Calculations on Al2Si2O7 (C2/c) with Boltzmann equation in the hybrid HSE06 yield a relative weight of the Wigner coherence term in κ_lat at 300 K (BTE with the HSE06 hybrid functional) of 2.53 %, a ratio of maximum to minimum directional lattice thermal conductivity at 300 K from the Boltzmann transport equation with HSE06 of 1.19, a min. principal κL (300 K, BTE, HSE06) of 20.17 W/(m K), an average phonon linewidth-to-frequency ratio at 300 K from the Boltzmann transport equation with HSE06 of 0.75 %, a direction-averaged lattice thermal conductivity κ_lat at 300 K from the HSE06 phonon BTE of 21.84 W/(m K) and a κl,avg (HSE06, T = 300 K, grain size 20 nm) of 6.03 W/(m K). Calculations on Ag2MgO4 (I4_1/amd) with Boltzmann equation in the hybrid HSE06 yield a relative weight of the Wigner coherence term in κ_lat at 300 K (BTE with the HSE06 hybrid functional) of 1.89 %, a ratio of maximum to minimum directional lattice thermal conductivity at 300 K from the Boltzmann transport equation with HSE06 of 7.29, a min. principal κL (300 K, BTE, HSE06) of 4.90 W/(m K), a mode-averaged phonon linewidth normalized by frequency at 300 K with the HSE06 hybrid functional of 1.1 % and a HSE06 lattice thermal conductivity κ_lat at 300 K, averaged over x, y and z of 25.46 W/(m K). With Boltzmann equation in the hybrid HSE06, we obtain for TiV2O6 (Cm) a relative weight of the Wigner coherence term in κ_lat at 300 K (BTE with the HSE06 hybrid functional) of 6.35 % and an average phonon linewidth-to-frequency ratio at 300 K from the Boltzmann transport equation with HSE06 of 2.82 %. With Boltzmann equation in the hybrid HSE06, we obtain for aragonite-type LaBO3 a relative weight of the Wigner coherence term in κ_lat at 300 K (BTE with the HSE06 hybrid functional) of 10.34 %, a ratio of maximum to minimum directional lattice thermal conductivity at 300 K from the Boltzmann transport equation with HSE06 of 1.05, a min. principal κL (300 K, BTE, HSE06) of 3.17 W/(m K), an average phonon linewidth-to-frequency ratio at 300 K from the Boltzmann transport equation with HSE06 of 2.90 % and a HSE06 lattice thermal conductivity κ_lat at 300 K, averaged over x, y and z of 3.3 W/(m K).